TmNiP (thulium nickel phosphide) in P6$_3$/mmc, no. 194 by DFT-r2SCAN → color coordinate L* 73, CIELAB a* 4, CIELAB yellow-blue coordinate b* 18, C*$_{ab}$ 19
ThTcAl intermetallic in Pnma, no. 62 by DFT-r2SCAN → color coordinate L* 79, CIELAB a* 0.00, CIELAB yellow-blue coordinate b* -3, C*$_{ab}$ 3